Computed values

homoepitaxial Ag adatom on Ag(100); RPBE (remark: the same calculation in r2SCAN+rVV10 missed its lab check on metal adatoms); adsorption energy from the free atom (negative if bound) -1.672 eV